At the LAK level, Co2In9K in #191 shows a density of states within about 0.4 eV of the Fermi level of 0.322 states/eV per atom. At the GGA-PBEsol level, the Co(Ni) defect in rammelsbergite (As2Ni) (1-in-8 replacement) shows a density of states within about 0.4 eV of the Fermi level of 0.348 states/eV per atom.